First-principles data

Mo (110), bare, reaction Mo(NtBu)2(NMe2)2 → Mo(NtBu)(NMe2)2* + NtBu* (Mo(NtBu)2(NMe2)2 = bis(tert-butylimido)bis(dimethylamido)molybdenum) at a full inhibitor layer of butylphosphonic acid (bound by BuPO3H2 → PC4H10O3* + ½ H2; 5.9 per nm²), surface cell area 1.54 nm², p = 10 Pa
functional: transition-state theory on rev-vdW-DF2//r2SCAN+rVV10
remark: not checked against measurements; a structure isn't fully relaxed; a surface atom is drawn up, over an unknown barrier; from a constrained structure, not a true saddle; its electronic state is in doubt; the final products' energy is unknown; with estimated vibrations
log10 of the net rate per site in s⁻¹, ignoring competing reactions (150 °C): -92.3
log10 of the net rate per site in s⁻¹, ignoring competing reactions (250 °C): -75.9
log10 of the net rate per site in s⁻¹, ignoring competing reactions (350 °C): -64.7

amorphous indium gallium zinc oxide with an atomic ratio of In:Ga:Zn = 2:2:1, O atom (neighbours Ga at 1.80 Å (which has 4 O), Zn at 1.96 Å (4 O), In at 2.16 Å (6 O); H at 2.27 Å; 2.28 Å from the defect) at interstitial H (charge -1; as H on metal; nearest metals In at 1.8 Å, In at 2.0 Å, Ga at 2.8 Å, In at 3.1 Å and Zn at 3.2 Å)
functional: LAK ΔSCF on r2SCAN geometries
remark: not checked against measurements; a learned potential made the glass; usually not the lowest form at this charge; without the cell's charged background, about 0.2 eV higher per unit of positive charge
core-level O 1s binding-energy shift (relative to its element's mean in the defect-free film): -0.31 eV

CH₃NHC* → CH₃NC* + H* on Ni(111)
functional: harmonic transition-state theory on rev-vdW-DF2
remark: this method missed its lab check on barriers
log10 of the forward rate constant in s⁻¹ (200 °C): 0.6
log10 of the forward rate constant in s⁻¹ (300 °C): 2.7
log10 of the forward rate constant in s⁻¹ (400 °C): 4.2
log10 of the backward rate constant in s⁻¹ (300 °C, per site at unit coverages): 1.5

Y,F-codoped t-HfO₂ (P42/nmc) with 3.12% Y on the cation sublattice and 1.56% F on the anion sublattice, zero stress, one Hf₃₁YO₆₃F special quasirandom structure (SQS)
functional: DFT-LDA
remark: not checked against measurements
shortest edge of the pseudocubic cell: 5.014 Å
middle edge of the pseudocubic cell: 5.014 Å
longest edge of the pseudocubic cell: 5.109 Å

gaseous Nb(OtBu)5
functional: PBE0-D3(BJ)
shortest Nb-O distance (centre to ligand): 1.884 Å
longest Nb-O distance (centre to ligand): 1.916 Å
intrinsic atomic orbital charge on the central Nb: 1.79 e
Bader charge on the central Nb: 2.89 e

methylated a-SiO₂ slab modeling SiOCH, bearing 2.8 Si-CH₃ groups and 1.4 OH groups per nm², reaction O-H* + SiHCl3 → O-SiHCl2* + HCl, 1.45 nm² supercell
functional: optB88-vdW//r2SCAN+rVV10
remark: r2SCAN+rVV10 missed its lab check on barriers; a higher saddle may lie on the way; one patch of a glass that a learned potential made; the slab may have a lower form
activation barrier (from the adsorbed state): 0.96 eV
transition-state energy (relative to the separated reactants): 0.31 eV

Si(110) with one H on every top Si atom after H→F exchange of 9.6 per nm², reaction H(surface) + HF(g) → F(surface) + H2(g), 1.25 nm² surface cell
functional: r2SCAN+rVV10
remark: this method missed its lab check on metals
mean reaction energy (from zero up to this coverage): -0.96 eV
mean reaction energy (from 7.2 per nm² up to this coverage): -0.89 eV

isolated slab with 6 metal-atom layers built from bulk P21/c HfO₂ in the (001) orientation, each face with 1 extra O in peroxide form per 26 Å² surface cell
functional: PBEsol on r2SCAN+rVV10 geometries
remark: not checked against measurements
surface energy (mean of both faces, relative to the crystal and free O2 at 0 K): 1.7 J/m2
energy relative to the bulk monoclinic (P21/c) phase and free O2 at 0 K: 460.4 meV per cation
energy change from the bare film (per O added as a peroxide, taking up O2, negative if favorable): -0.034 eV
magnitude of the difference between its faces' vacuum levels: 0.00 eV